DFT results

Crystal	Symmetry	Case	Functional	Remark	Result
Ge₈Te₇Se	#160	mobile electrons	r2SCAN + SOC	The undoped crystal's own electrons and holes change the coefficient by 10 μV/K or more up to 10¹⁹ per cm³ at 600 K and up to 10¹⁹ at 900 K, and the second set's often at heavier doping and lower temperature too. Those values, of which some even have their sign reversed, hang on the gap, and on giving electrons and holes the same relaxation time. r2SCAN usually makes a gap too narrow. HSE06 gives these bands a gap of 0.52 eV	highest power factor over relaxation time (300 K) 20 ×10¹⁰ W/(m K² s); highest power factor over relaxation time (600 K) 73 ×10¹⁰ W/(m K² s); highest power factor over relaxation time (900 K) 140 ×10¹⁰ W/(m K² s)
Mg₂ScTaN₄	#10	-	HSE06	-	electronic permittivity 7.23; refractive index 2.69; birefringence 0.420; reflectance below the gap 0.210; electronic polarisability 13.8 Å³ per formula unit
Ba₆Te₅Se	#12	at 300 K	r2SCAN+rVV10	-	lattice thermal conductivity (a) 5.0 W/(m K); lattice thermal conductivity (b) 4.4 W/(m K); lattice thermal conductivity (c) 5.0 W/(m K)
Rb₂SrP₂O₇	#15	-	r2SCAN	-	rms displacement at 298 K (P, a) 0.093 Å; rms displacement at 298 K (P, b) 0.090 Å; rms displacement at 298 K (P, c) 0.093 Å; rms displacement at 298 K (O, a) 0.136 Å; rms displacement at 298 K (O, b) 0.119 Å; rms displacement at 298 K (O, c) 0.137 Å
MgCr₂O₆	#38	-	r2SCAN+U and HSE06	-	elastic constant (C44) 11.3 GPa; elastic constant (C55) 4.8 GPa; elastic constant (C66) 23.9 GPa
CsAl(NH₂)₄	#85	mobile electrons	r2SCAN + SOC	-	highest power factor over relaxation time (300 K) 2.7 ×10¹⁰ W/(m K² s); highest power factor over relaxation time (600 K) 7.3 ×10¹⁰ W/(m K² s); highest power factor over relaxation time (900 K) 13 ×10¹⁰ W/(m K² s)
Na₃LaNd₂Te₆	#12	-	r2SCAN+rVV10	-	volume 33.2 Å³/atom
MgGaAlO₄	#91	-	r2SCAN	-	static dielectric constant 8.8
L12-ordered CoPt₃	-	-	PBEsol	-	current weighted mean free path at 300 K 12 nm; currents spin polarisation towards the majority 31 %
CaBiF₆	#148	-	r2SCAN	-	mean phonon frequency 216 cm-1; Debye temperature of the mean phonon frequency 415 K; widest phonon gap 73 cm-1; zero point energy 40.3 meV/atom; isochoric specific heat at 298 K 0.488 J/(g K)
chalcopyrite Ga2AsP	I-42d	-	r2SCAN	-	vibrational free energy (50 K) 40 meV/atom; vibrational free energy (100 K) 37 meV/atom; vibrational free energy (200 K) 22 meV/atom; vibrational free energy (298 K) -4 meV/atom; vibrational free energy (600 K) -122 meV/atom; vibrational free energy (1000 K) -338 meV/atom
MgV2O4	I41/a	at 300 K	r2SCAN+U	-	median free path (heat carriers) 150 nm; median speed (heat carriers) 4.2 km/s; median lifetime (heat carriers) 32 ps